Simulation summary

formula	space group	case	theory	result
AgCu6	R-3	(11-20) surface, 6.8 Å film	r²SCAN+SOC	calculated band-gap energy 0.0 eV
BaP3	C2/m	Sb incorporated on the P sublattice (3-fold site), 1 in 24	PBEsol	calculated largest energy gap near the Fermi level 0.356 eV; calculated energy gap between occupied and unoccupied states 0.356 eV